Simulation summary

Task: estimate the PBE0-D3(BJ) result for gaseous [AlF3]2.
Answer: shortest Al-F distance (centre to ligand) 1.627 Å, longest Al-F distance (centre to ligand) 1.799 Å, intrinsic atomic orbital charge on the central Al 1.73 e, Bader charge on the central Al 2.59 e and distance between the two central atoms 2.738 Å